Simulation summary

In$_4$TeS$_3$ (Fmm2, #42) by DFT-PBEsol -> formation energy -0.4 eV/atom
Hf$_2$ZnIn (P4/mmm, #123), (110) face, 6.4-Å-thick slab by DFT-HSE06 -> calculated band-gap energy 0.0 eV
La$_8$Sb$_2$SeS$_5$ (Fmmm, #69) by DFT-r2SCAN -> ρ 5.824 g/cm3, mean distance to the closest neighbouring atom 2.995 Å, cell parameter a 8.627 Å, b-axis lattice constant 12.23 Å, unit cell dimension c 17.23 Å, average distance d$_{avg}$ from Se to the 6 nearest atoms 3.043 Å
CrAsTe (P213), (001) surface, 12.5 Å film by DFT-HSE06 -> calculated band-gap energy 0.7 eV
BaTlSb (P6$_3$mc, #186) by PET-OMat-S (machine-learned potential) -> Voigt–Reuss–Hill shear modulus 14.42 GPa, E$_{VRH}$ 36.32 GPa, single-crystal elastic constant C11 40.58 GPa, single-crystal elastic constant C12 15.04 GPa, single-crystal elastic constant C13 17.54 GPa, single-crystal elastic constant C33 45.56 GPa
Cu2HgGeSe2Te2 (Fmm2), (110) surface, 8.9 Å film by HSE12 -> ionization energy 5.3 eV
In$_3$Al$_2$AsSb$_4$ (Imm2, #44) by DFT-HSE06 -> calculated maximum bandgap in the neighbourhood of the Fermi energy 0.772 eV, calculated energy separation between the highest filled and lowest empty states 0.772 eV
Mg$_4$LaY (F$\bar{4}$3m, #216), In incorporated on the Mg sublattice (In$_{\mathrm{Mg}}$), 1-in-32 replacement by DFT-r2SCAN -> density of states within about 0.4 eV of the Fermi energy 0.919 states/eV per atom
Ti$_2$Nb$_3$Ta$_2$C$_7$ (Cm, #8), neutral Ta-on-Ti antisite (Ta$_{\mathrm{Ti}}$) (site 2 of 2), periodic cell with 42 atoms by DFT-PBEsol -> density of states within about 0.4 eV of the Fermi energy 0.328 states/eV per atom
Zn$_3$Se$_2$Te (P6$_3$mc, #186) by BEEF-vdW -> compression modulus 48 GPa
NiCu$_2$Sn$_4$ (C2/m, #12), (001) face, 5.1-Å-thick slab by BEEF-vdW (remark: doubtful: it includes the strain energy of another functional's geometry) -> surface energy 0.5 J/m²
Ba$_2$PtCuZn$_6$ (R$\bar{3}$m, #166), (11$\bar{2}$0) face, 9.9-Å-thick slab by r2SCAN-L (remark: doubtful: it includes the strain energy of another functional's geometry) -> surface energy 0.8 J/m²
sodalite-type Ca$_4$Al$_6$O$_{13}$, Mo incorporated on the Ca sublattice (Mo$_{\mathrm{Ca}}$), 1-in-8 replacement by DFT (LDA) -> net spin magnetic moment per cell 2 μB, maximum spin magnetic moment on a single atom 1.673 μB
Ba$_2$BO$_3$Br (P$\bar{3}$m1, #164) by GW (G₀W₀@r2SCAN) -> calculated maximum bandgap in the neighbourhood of the Fermi energy 4.958 eV, calculated energy separation between the highest filled and lowest empty states 4.958 eV
LaInO$_3$ (P6$_3$/mmc, #194), (10$\bar{1}$0) face, 13.2-Å-thick slab by DFT-PBEsol -> ionization energy 5.5 eV
InTeS (P2$_1$/c, #14), (110) face, 8.4-Å-thick slab by DFT-r2SCAN (remark: doubtful) -> work function 5.1 eV